Simulation summary

[r²SCAN] Y2RuIr in P4/mmm: resistivity × MFP, worst axis = 11.8 ×10⁻¹⁶ Ω m²
[r²SCAN] Ta2VFe in P4/mmm: Ta spin moment magnitude (with SOC) = 0.16 μB, V spin moment magnitude (with SOC) = 0.67 μB, Fe spin moment magnitude (with SOC) = 1.48 μB, total spin magnetization with SOC = 0.05 μB per formula unit
[r²SCAN] CrPd5S in P4/mmm: magnitude of the S quadrupole coupling constant = 2.48 MHz, position of the highest-frequency peak in the sulfur NQR spectrum = 1.24 MHz
[HSE06] Na6TlF12 in R-3: calculated band gap = 2.77 eV
[r2SCAN+rVV10] CdH2Cl2 in C2/m: electron effective mass along a = 0.47 mₑ, electron effective mass along b = 0.48 mₑ, electron effective mass along c = 1.6 mₑ
[r2SCAN+U] Ba4Mn3ThO12 in R-3m: net spin moment = 0.00 Bohr magnetons per atom
[r²SCAN] Pd12In3Ga in P4/mmm: average Bader volume per Pd atom = 16.2 Å3, average Bader volume per In atom = 14.6 Å3, average Bader volume per Ga atom = 11.9 Å3
[r2SCAN shifted to the HSE06 gap] Y2InO4Br in Cmcm: refractive index n (λ → ∞) = 1.94, ion-clamped dielectric constant = 3.75, refractive index at 589 nm = 1.97, Δn(λ → ∞) = 0.010, birefringence Δn at 589 nm = 0.011, Abbe coefficient = 37
[r²SCAN] Ti3Se in I-4: DOS at EF = 0.77 per eV per atom
[r²SCAN] Na6OSe2 in P-3m1: energy spacing of the two uppermost valence bands = 0.00 eV
[r²SCAN] Ti11Ir4Ga9 in Cmmm: nearest-neighbour bond length d(Ti–Ir) = 2.57 Å, Ga–Ga nearest-neighbor distance = 2.63 Å, nearest-neighbour bond length d(Ir–Ga) = 2.65 Å, nearest-neighbour bond length d(Ti–Ga) = 2.76 Å
[r²SCAN] V3Ru4Si in R-3m: spontaneous magnetization = 0.19 T, Fermi-level spin polarization = 56 %
[r2SCAN+U] CsLiUCl5 in C2/c: m*h,∥c = 7.5 mₑ
[r2SCAN shifted to the HSE06 gap] SrPtO3 in Pnma: calculated optical absorption onset relative to Eg = 0.09 eV, absorption threshold for vertical transitions at α = 10 μm⁻¹ = 2.14 eV, coefficient of direct absorption for 589 nm light = 8.3 per μm, theoretical maximum power conversion efficiency of a 0.5 μm thick solar cell from direct absorption = 25.3 %
[r²SCAN] Au2ZnSb in C2/m: DOS at EF = 0.35 per eV per atom
[r2SCAN shifted to the HSE06 gap] cubic CsMgPO4·6H2O: absorption threshold for vertical transitions at α = 10 μm⁻¹ = 8.16 eV, coefficient of direct absorption for 589 nm light = 0.00 per μm, theoretical maximum power conversion efficiency of a 0.5 μm thick solar cell from direct absorption = 0.0 %
[r²SCAN] Y3Co2Ag in P4/mmm: Y 4d partial density of states at the Fermi level per eV per Y atom = 0.51, Co 3d partial density of states at the Fermi level per eV per Co atom = 0.20, Ag 4d partial density of states at the Fermi level per eV per Ag atom = 0.047
[r²SCAN] Y4ScZn5 in P4/mmm: 4d orbital population per Y atom (occupied states) = 2.5, normalized first moment of the occupied Y 4d projected density of states about EF = -1.75 eV, 3d orbital population per Sc atom (occupied states) = 2.1, normalized first moment of the occupied Sc 3d projected density of states about EF = -1.48 eV, 3d orbital population per Zn atom (occupied states) = 9.9, normalized first moment of the occupied Zn 3d projected density of states about EF = -7.19 eV
[r²SCAN] CsCl-type ScAu: Sc 3d partial density of states at the Fermi level per eV per Sc atom = 0.74, Au 5d partial density of states at the Fermi level per eV per Au atom = 0.090
[r²SCAN] ZrTiCr4 in F-43m: unscreened intraband plasma energy = 1.88 eV, lowest plasmon energy = 9.48 eV, solar absorptance αs (opaque) = 39 %, T_vis of a 10 nm film = 16 %, average imaginary part of the interband relative permittivity (800–2500 nm) = 50
[HSE06] Na3MnPu2Te6 in C2/m: calculated bandgap Eg for a single spin orientation = 2.50 eV
[r2SCAN+U] KCoF6 in R-3m: average Bader volume per K atom = 18.5 Å3, average Bader volume per Co atom = 5.7 Å3, average Bader volume per F atom = 14.3 Å3
[HSE06] C28H22Cl2N2 in P-1: calculated band gap = 1.92 eV
[r2SCAN+rVV10] KBaCrS4 in P21/m: 3p orbital population per K atom (occupied states) = 6.0, normalized first moment of the occupied K 3p projected density of states about EF = -13.61 eV, 5p orbital population per Ba atom (occupied states) = 6.0, normalized first moment of the occupied Ba 5p projected density of states about EF = -12.59 eV, 3d orbital population per Cr atom (occupied states) = 4.9, normalized first moment of the occupied Cr 3d projected density of states about EF = -3.23 eV
[r2SCAN+rVV10] ZnGa2Br8 in C2/m: nearest-neighbour bond length d(Ga–Br) = 2.28 Å, nearest-neighbour bond length d(Zn–Br) = 2.59 Å
[r²SCAN] LaNi2SnAs in P4/nmm, 119Sn Mössbauer spectrum: Sn IS vs. CaSnO3 or SnO2 = 1.71 mm/s, Sn quadrupole splitting = -0.29 mm/s, principal EFG component Vzz at the Sn site = 3.49 ×10²¹ V/m², ηQ(Sn) = 0.00
[HSE06] C12H21N2NaS in P-1: calculated band gap = 4.01 eV
[r2SCAN+rVV10] Ca2Sn2S5 in Cmc21: nearest-neighbour bond length d(Sn–S) = 2.34 Å, nearest-neighbour bond length d(Ca–S) = 2.80 Å
[r²SCAN] HfIrAl in Pnma: interband imaginary permittivity ε″ at 3 eV = 19, interband imaginary permittivity ε″ at 5 eV = 10
[r²SCAN] La2Pd6Ga in R-3m: reflectance dip wavelength = 740 nm, reflectance at the dip minimum = 46 %
[r²SCAN] ErMoO4Br in P-1: me* at 14° from [1−11] = 1.6 mₑ, me* at 16° from [110] = 2.1 mₑ, me* at 14° from [011] = 2.4 mₑ
[r2SCAN+rVV10] Ru2OBr8 in C2/m: effective mass of electrons = 4.10 mₑ